DFT results

* Co₃AgCu₂Au₂ (R3m): EAM (force field) lowest optical phonon at the zone centre (negative if imaginary) 62.92 cm⁻¹
* ordered HfS₁.₅Te₀.₅ (P3m1): rev-vdW-DF2 lowest optical phonon at the zone centre (negative if imaginary) 34.25 cm⁻¹
* Pd₅AuP (P4/mmm): PBEsol lowest optical phonon at the zone centre (negative if imaginary) 77.04 cm⁻¹
* WCoNi6 (P4/mmm): PBEsol lowest optical phonon at the zone centre (negative if imaginary) 140.6 cm⁻¹
* Cd₅Cu₃ (I4mm): PET-MAD-S 1.6 (machine-learned potential) lowest optical phonon at the zone centre (negative if imaginary) 14.47 cm⁻¹
* MgSbAlTe₄ (I4̄): PBEsol lowest optical phonon at the zone centre (negative if imaginary) 35.88 cm⁻¹
* Ba₂Ag₂HfSe₄S (Cm): PET-OMAD-S (machine-learned potential) lowest optical phonon at the zone centre (negative if imaginary) 20.47 cm⁻¹
* Sc₄AgNi₂Cd (R3̄m): PBEsol lowest optical phonon at the zone centre (negative if imaginary) 42.66 cm⁻¹
* Zr₂PtPd (P2₁/m): MACE-MPA-0 (machine-learned potential) lowest optical phonon at the zone centre (negative if imaginary) 50.69 cm⁻¹
* Zr₆O₂N (P3̄1m): PBEsol lowest optical phonon at the zone centre (negative if imaginary) 119.0 cm⁻¹
* Al₄SiO₈ (C2/m): MACE-MPA-0 (machine-learned potential) lowest optical phonon at the zone centre (negative if imaginary) 174.8 cm⁻¹
* ordered NiGe₁.₅Si₀.₅ (Aem2): MACE-MPA-0 (machine-learned potential) lowest optical phonon at the zone centre (negative if imaginary) 89.06 cm⁻¹